Calculated properties

At the BEEF-vdW level, rhombohedral TiHf2NbC4 (R3m) shows an average DOS within approximately ±0.2 eV of the Fermi level of 0.241 states/eV per atom.